DFT results

crystal  symmetry  functional  enthalpy of formation [eV atom⁻¹]
Ti3GaO6  Pm, No. 6  r²SCAN+U  -2.9